DFT results

RPBE//rev-vdW-DF2 gives the surface reaction HCOOH(ads) → HCO(ads) + OH(ads) on (CH3)3CN-covered Mo(321) (3.0 (CH3)3CN per nm²) (1.67 nm² cell) (remark: the layer rearranges into a lower form than its reference; the layer has a lower arrangement that the search missed; counts from the reactant's rearranged layer; the top may be too high, as its layer is in a higher form than the reactant's; the search may have missed a lower arrangement of the layer) an activation barrier from the adsorbed reactant of 0.37 eV.

r2SCAN+rVV10//rev-vdW-DF2 gives the reaction Co(tmeda)Cl2* → Co(CH3N(CH3)CH2CHN(CH3)CH3)Cl2* + H* on Co/Si-terminated CoSi2(110) (tmeda: tetramethylethylenediamine) (remark: the same calculation in rev-vdW-DF2 missed its lab check; a much lower path may exist; further bonds break past the saddle) an activation barrier from the adsorbed reactant of 1.14 eV and an energy of the transition state relative to the gas-phase reactant of -0.75 eV.

RPBE//rev-vdW-DF2 predicts that the reaction SiH(CH3)3* → SiH(CH3)2* + CH3* on Ir(111) precovered with 1.9 hfac per nm² (1.61 nm² cell, hfac: hexafluoroacetylacetonate) (remark: the barrier may be too high, as the path starts above the reactants' lowest state; further bonds break past the saddle; the reactant is unbound in this method, so this means little) has an activation barrier from the adsorbed reactant of 1.52 eV.

rev-vdW-DF2 gives O loss from adsorbed MoOBr to give MoBr* and O* on β-Mo2N(001) with Mo/N termination (remark: this method missed its lab check) an activation barrier from the adsorbed reactant of 1.78 eV.